Calculated properties

Compound; System; Functional; Remark; net growth per cycle of rhodium at a deposition temperature of 300 °C [atoms/nm²]; net growth per cycle of rhodium at a deposition temperature of 400 °C [atoms/nm²]
thermal ALD growth of Rh on the Rh(111) surface by alternating (η5-C5H5)Rh(η4-C4H6) and H₂ pulses; doses: 10 Pa for 2 s then 100 Pa for 10 s, with 5 s purges; a mean-field microkinetic model on rev-vdW-DF2 (worse than guessing on published processes); "this model missed its lab check; the precursor already loosens a ligand as it lands; the model has no sink for the precursor's carbon, so any that stays limits growth; self-limited growth"; 1.8; 1.8